Simulation summary

r2SCAN+rVV10 predicts that Ti_5 cluster on monolayer MoSe$_{2}$ (energetically preferred flat adsorption geometry) has a shortest Ti-Ti distance within the cluster of 2.78 Å, a shortest distance to a surface Se atom of 2.37 Å, a net Bader charge on the cluster of 3.95 e, a net Hirshfeld spin moment on the cluster of 0.0 μB and an adhesion energy against the free cluster frozen in this shape (positive if bound) of 8.02 eV.